Task: estimate the BSE on r2SCAN result for NiP₄F₁₂ (I-43m).
Answer: linear dichroism in P K-edge XAS 0.00 Mb and redshift of the first phosphorus K-edge peak from the conduction band onset by the Bethe-Salpeter equation 5.0 eV

Q: What does BSE on r2SCAN give for PHF4 (Pbcm)?
A: The linear dichroism in P K-edge XAS is 1.30 Mb and the redshift of the first phosphorus K-edge peak from the conduction band onset by the Bethe-Salpeter equation is 6.2 eV.